Simulation summary

Calculations on SnSi$_4$C$_5$ in R3m, #160 (uniaxially strained by -2.4% along [1$\bar{1}$00], zero transverse strain) with GFN1-xTB (tight binding) yield a calculated electronic band gap of 1.99 eV.